First-principles data

a-InGaZnO4 functionalized with OH at 6.9 groups/nm², surface Ga atom (bonded to 4 O, and to N of the adsorbate; 1.0 Å below the adsorbate-free surface's top heavy atom) beside the adsorbed product of the step O-H* + Hf(NMe2)4 → O-Hf(NMe2)3* + HNMe2, coverage 0.86 per nm²
functional: PBEsol ΔSCF on r2SCAN+rVV10 geometries
remark: its lab check passed, but had no case like this; one small patch, and a learned potential made the glass; the surface is metastable, as it has a lower form; the product may have lower forms
ΔEB(Ga 2p3/2) relative to the substrate line: 0.15 eV